When Pt(CH3)3Cp adsorbed on Si-terminated PtSi(011) (axes b < a < c) is calculated with optB88-vdW//rev-vdW-DF2 (remark: the same calculation in rev-vdW-DF2 missed its lab check on binding energies), the ΔG_ads (harmonic approximation, 200 °C, 10 Pa) is 0.48 eV, the ΔG_ads (harmonic approximation, 300 °C, 10 Pa) is 0.76 eV and the ΔG_ads (harmonic approximation, 400 °C, 10 Pa) is 1.04 eV.
We ran r2SCAN+rVV10 on a C atom (in C6H18N3Sn; bonded to 3 H and N; one of 6 alike) of reacted Sn(NMe2)4 (split into C6H18N3Sn (on Si) and C2H6N (on Si)) on H-terminated Si(100)-(2×1) (one H per dimer atom) (surface coverage 0.85 nm⁻²) (remark: other products may be lower) and found that its distance from C to its nearest bonded H neighbour is 1.09 angstrom, its longest C–H bond is 1.10 angstrom, its bonded C–N distance is 1.46 angstrom and its vertical offset Δz from the highest non-H atom of the pre-adsorption surface is 5.3 angstrom.
When the gas-phase reaction GeH3Et → GeH2 + C2H6 is calculated with transition-state theory on ωB97M-V//PBE0-D3(BJ) (remark: not checked against measurements), the log10(k∞/s⁻¹) at 200 °C is -14.0, the log10(k∞/s⁻¹) at 300 °C is -9.1 and the log10(k∞/s⁻¹) at 400 °C is -5.7.
When gaseous hfac⁺ (singlet, rearranged, cation of: the neutral radical of the hexafluoroacetylacetonato ligand) is calculated with ωB97X-D3(BJ) (remark: the ion is at best metastable), the zero-point vibrational energy is 1.782 eV.